First-principles data

## orthorhombic Zr2CuP (No. 38), neutral P monovacancy (VP), 28-atom supercell, referenced to the pure elements
DFT-PBEsol results
ΔEf: 4.90 eV

## monoclinic Ge7S2SeTe4 (No. 8), neutral interstitial Te (Te(i)), 42-atom supercell, referenced to the pure elements
hybrid DFT (HSE06) results
remark: doubtful: it includes the strain energy of another functional's geometry
ΔEf: 2.67 eV